First-principles data

r2SCAN+rVV10 gives PH4Br (phosphonium bromide) (space group P4/nmm) a formation energy of -0.23 eV atom⁻¹. As measured, it has a formation enthalpy of -30.5 kcal/mol (298 K).
rev-vdW-DF2 predicts that Ca2BiO (calcium bismuth oxide) (space group I4/mcm) has a formation energy of -1.93 eV atom⁻¹.
revTPSS gives TaV2Si6 (tantalum vanadium silicide) (space group C222) a formation energy of -0.62 eV atom⁻¹.
r2SCAN+rVV10 gives La3SnO (space group Pm-3m) a formation energy of -1.72 eV atom⁻¹.
r2SCAN+rVV10 gives InSbTe3 (space group R3m) a formation energy of -0.26 eV atom⁻¹.
DFT-r2SCAN gives O24Te7W (space group R-3) a formation energy of -1.10 eV atom⁻¹.
DFT-r2SCAN gives PbHfO4 (lead hafnium oxide) (space group Cmmm) a formation energy of -2.35 eV atom⁻¹.
DFT-r2SCAN gives C2N2Nb2TaTi (space group R-3m) a formation energy of -1.10 eV atom⁻¹.
DFT-r2SCAN gives TmAcSc2O6 (thulium actinium scandium oxide) (space group Pmc2_1) a formation energy of -3.82 eV atom⁻¹.
r2SCAN+rVV10 predicts that RbBeP (space group Pnma) has a formation energy of -0.59 eV atom⁻¹.
r2SCAN+U gives CuPd3O4 (copper palladium oxide) (space group Pmna) a formation energy of -0.71 eV atom⁻¹.
DFT-r2SCAN predicts that Mg6N4O5TaTi2 (space group P-3m1) has a formation energy of -2.33 eV atom⁻¹.
DFT-r2SCAN predicts that NaMgBr3 (sodium magnesium bromide) (space group Pnma) has a formation energy of -1.71 eV atom⁻¹.
r2SCAN+U gives RbTlVO3 (rubidium thallium vanadium oxide) (space group P2_1/m) a formation energy of -1.95 eV atom⁻¹.
DFT-r2SCAN gives intermetallic Li3Mn3Sn2 (space group C2/m) a formation energy of -0.25 eV atom⁻¹.
r2SCAN+U predicts that CrIr2V3O12 (chromium iridium vanadium oxide) (space group Cmm2) has a formation energy of -1.92 eV atom⁻¹.
DFT-r2SCAN gives intermetallic MnRuAl3 (space group P4mm) a formation energy of -0.53 eV atom⁻¹.
DFT-r2SCAN gives YTh5N4 (space group P-3m1) a formation energy of -1.32 eV atom⁻¹.
DFT-r2SCAN gives Fe4CoGa2 (space group R-3m) a formation energy of -0.10 eV atom⁻¹.
DFT-r2SCAN predicts that GeSbScTe4 (space group Pnma) has a formation energy of -0.54 eV atom⁻¹.
r2SCAN+D4 gives PtTe (space group R-3m) a formation energy of -0.34 eV atom⁻¹.
DFT-r2SCAN predicts that GeIn4K4Na12Te12 (space group I23) has a formation energy of -0.93 eV atom⁻¹.
DFT-r2SCAN predicts that ZnAl2S4 (space group I-4) has a formation energy of -1.20 eV atom⁻¹.
DFT-r2SCAN gives Ge2NiO36Sr18Ti6 (space group Fmmm) a formation energy of -3.07 eV atom⁻¹.
r2SCAN+rVV10 predicts that AgBiSnS3 (space group P3m1) has a formation energy of -0.35 eV atom⁻¹.
r2SCAN+U predicts that NaLiMo2O4 (space group C2/m) has a formation energy of -2.00 eV atom⁻¹.
DFT-r2SCAN predicts that intermetallic Ti2Nb3Cd5 (space group Amm2) has a formation energy of 0.01 eV atom⁻¹.
r2SCAN+rVV10 predicts that Se2Sn3Te (space group P3m1) has a formation energy of -0.38 eV atom⁻¹.
DFT-r2SCAN gives SrGe3Si4 (space group Cm) a formation energy of -0.05 eV atom⁻¹.
r2SCAN+rVV10 predicts that RbPrS2 (rubidium praseodymium sulfide) (space group R-3m) has a formation energy of -2.12 eV atom⁻¹.
r2SCAN+U predicts that CdMnO3 (cadmium manganese oxide) (space group Pnma) has a formation energy of -1.62 eV atom⁻¹.
DFT-r2SCAN predicts that Cs3Bi2V3O12 (cesium bismuth vanadium oxide) (space group R3c) has a formation energy of -2.22 eV atom⁻¹.